DFT results

At the DFT-PBE level, the c-elemental silicon (001) surface (21.7-Å-thick slab passivated with hydrogen) shows a conduction band minimum below the vacuum level of 4.01 eV. According to PBE0@PBE, the (001) surface of GeSiO4 [P21] (7.0 Å film) has a conduction band minimum below the vacuum level of 4.22 eV. According to DFT-PBEsol, the strontium dichloride (100) surface [Pnnm] (film 6.6 angstroms in thickness) has a conduction band minimum below the vacuum level of 2.37 eV. According to HSE06@PBE, the (0001) surface of hexagonal Na3P [P63/mmc] (17.5 Å film) (remark: doubtful: the k-mesh, or the interpolation on it, may be too coarse) has a conduction band minimum below the vacuum level of 1.99 eV. At the DFT-PBE level, a neutral Se-on-S antisite in a sheet of Ga2SeS (36-atom cell) (remark: doubtful) shows a conduction band minimum below the vacuum level of 4.09 eV. At the DFT-PBE level, the tetragonal γ-lithium aluminium oxide (001) surface (film 4.7 angstroms in thickness) shows a conduction band minimum below the vacuum level of 2.57 eV. At the PBE0@PBE level, the (010) surface of In3AlGaAs5 [Cm] (4.2 Å film) shows a conduction band minimum below the vacuum level of 3.05 eV. At the vdW-DF-cx level, the B1 sodium iodide (110) surface (film 9.1 angstroms in thickness) shows a conduction band minimum below the vacuum level of 2.58 eV. Experiment gives NaI (Fm-3m) an electron affinity of 1.5 eV.